## O vacancy decorated with 2 H atoms near the amorphous ZrO₂/amorphous Al₂O₃ interface, in the amorphous Al₂O₃, 0.1 Å away from interface 1
HISS results
remark: one site in one model; a metastable level in HSE06; the same calculation in HSE06 missed its lab check
+1/0 trap level above the valence band edge of amorphous ZrO₂: 3.18 eV